Within DFT-r2SCAN, a neutral Ti interstitial in TiSn3S8 (R-3m, rhombohedral) (24-atom cell) is found to have a maximum atomic displacement in the host lattice of 3.455 angstrom.

A neutral Cd interstitial in CdAt2 (R-3m, rhombohedral) (24-atom cell) was studied in r2SCAN+D3(BJ), where its maximum atomic displacement in the host lattice equals 0.301 angstrom.

A neutral Al interstitial in LaIr2Al3 (Cmcm, orthorhombic) (24-atom cell) was studied in DFT-r2SCAN, where its maximum atomic displacement in the host lattice equals 0.951 angstrom.

A neutral Ni-on-Cu antisite in Ti2Ni3Cu3 (R32) (32-atom cell) was studied in DFT-r2SCAN, where its maximum atomic displacement in the host lattice equals 0.054 angstrom.